Calculated properties

According to r2SCAN+rVV10, for the best-conducting or the mean polarisation, Li7Cu3AlGe4 (P-43m) has an energy ħω_pl of the lowest plasma resonance (highest-conductivity or mean polarisation) of 2.02 eV. At the r2SCAN, for the best-conducting or the mean polarisation level, KBa3Ca12Nb16O48 (Fm-3) (wavelength: 633, thickness: 10) shows an energy ħω_pl of the lowest plasma resonance (highest-conductivity or mean polarisation) of 2.08 eV. At the r2SCAN, for the best-conducting or the mean polarisation level, YB2C2 (P4/mbm) shows an energy ħω_pl of the lowest plasma resonance (highest-conductivity or mean polarisation) of 1.65 eV. According to r2SCAN, for the best-conducting or the mean polarisation, YTa6O12 (Imm2) (remark: above a zero of ε1 at 0.91 eV that is too damped to count) has an energy ħω_pl of the lowest plasma resonance (highest-conductivity or mean polarisation) of 14.77 eV. At the r2SCAN, for the best-conducting or the mean polarisation level, TiVC (I-42d) (remark: above a zero of ε1 at 1.31 eV that is too damped to count) shows an energy ħω_pl of the lowest plasma resonance (highest-conductivity or mean polarisation) of 15.77 eV. According to r2SCAN, for the best-conducting or the mean polarisation, Cu8AlGe (P2_1) (wavelength: 633, thickness: 10) has an energy ħω_pl of the lowest plasma resonance (highest-conductivity or mean polarisation) of 15.71 eV. According to r2SCAN, for the best-conducting or the mean polarisation, Pt2ZnGa2Ge (Pnma) (remark: above a zero of ε1 at 2.89 eV that is too damped to count) has an energy ħω_pl of the lowest plasma resonance (highest-conductivity or mean polarisation) of 15.12 eV. According to r2SCAN, for the best-conducting or the mean polarisation, CaTh4P5 (I4/m) has an energy ħω_pl of the lowest plasma resonance (highest-conductivity or mean polarisation) of 1.48 eV. At the r2SCAN, for the best-conducting or the mean polarisation level, W2MoO7F2 (C2) shows an energy ħω_pl of the lowest plasma resonance (highest-conductivity or mean polarisation) of 2.20 eV. According to r2SCAN, for the best-conducting or the mean polarisation, V3OsN (Pm-3m) (remark: above a zero of ε1 at 0.63 eV that is too damped to count) has an energy ħω_pl of the lowest plasma resonance (highest-conductivity or mean polarisation) of 12.41 eV. At the r2SCAN, for the best-conducting or the mean polarisation level, C15 Laves phase BaPd2 (Fd-3m) (remark: above a zero of ε1 at 0.33 eV that is too damped to count) shows an energy ħω_pl of the lowest plasma resonance (highest-conductivity or mean polarisation) of 8.06 eV. At the r2SCAN+rVV10, for the best-conducting or the mean polarisation level, Tm5S7 (C2/m) shows an energy ħω_pl of the lowest plasma resonance (highest-conductivity or mean polarisation) of 1.28 eV. According to r2SCAN, for the best-conducting or the mean polarisation, Pd4ZnAl3 (I4/mmm) (remark: above a zero of ε1 at 2.68 eV that is too damped to count) has an energy ħω_pl of the lowest plasma resonance (highest-conductivity or mean polarisation) of 18.11 eV. According to r2SCAN+rVV10, for the best-conducting or the mean polarisation, InW2O6 (Fm-3m) has an energy ħω_pl of the lowest plasma resonance (highest-conductivity or mean polarisation) of 2.45 eV. According to r2SCAN, for the best-conducting or the mean polarisation, Tm5As2S4 (P2/m) (wavelength: 1064, thickness: 10) has an energy ħω_pl of the lowest plasma resonance (highest-conductivity or mean polarisation) of 1.24 eV. At the r2SCAN+rVV10, for the best-conducting or the mean polarisation level, PbLuMn2Te8 (P4mm) (wavelength: 633, thickness: 10) shows an energy ħω_pl of the lowest plasma resonance (highest-conductivity or mean polarisation) of 2.05 eV. At the r2SCAN, for the best-conducting or the mean polarisation level, KTe2 (Immm) shows an energy ħω_pl of the lowest plasma resonance (highest-conductivity or mean polarisation) of 4.36 eV. According to r2SCAN, for the best-conducting or the mean polarisation, ScGa2Al (P4/mmm) (remark: above a zero of ε1 at 1.13 eV that is too damped to count) has an energy ħω_pl of the lowest plasma resonance (highest-conductivity or mean polarisation) of 14.98 eV. According to r2SCAN, for the best-conducting or the mean polarisation, LiCd2 (Immm) has an energy ħω_pl of the lowest plasma resonance (highest-conductivity or mean polarisation) of 8.48 eV. According to r2SCAN, for the best-conducting or the mean polarisation, TiVSi4 (F222) (remark: above a zero of ε1 at 0.76 eV that is too damped to count) has an energy ħω_pl of the lowest plasma resonance (highest-conductivity or mean polarisation) of 20.28 eV. At the r2SCAN, for the best-conducting or the mean polarisation level, Pt2AlSi3 (P-4m2) (remark: above a zero of ε1 at 2.10 eV that is too damped to count) shows an energy ħω_pl of the lowest plasma resonance (highest-conductivity or mean polarisation) of 19.89 eV. According to r2SCAN, for the best-conducting or the mean polarisation, Ti4O3N (Pm-3m) has an energy ħω_pl of the lowest plasma resonance (highest-conductivity or mean polarisation) of 4.22 eV. At the r2SCAN, for the best-conducting or the mean polarisation level, Sc8N7 (Fm-3m) (remark: above a zero of ε1 at 0.99 eV that is too damped to count) shows an energy ħω_pl of the lowest plasma resonance (highest-conductivity or mean polarisation) of 13.06 eV. According to r2SCAN, for the best-conducting or the mean polarisation, MgGa (P4_2/mnm) has an energy ħω_pl of the lowest plasma resonance (highest-conductivity or mean polarisation) of 12.49 eV.